r²SCAN+rVV10 predicts that Ca₃Pm₃TlSnN₂ [#166] has a formation energy of -1.09 eV per atom.
r2SCAN predicts that Ca₃TiO₅ [#166] has a formation energy of -3.31 eV per atom.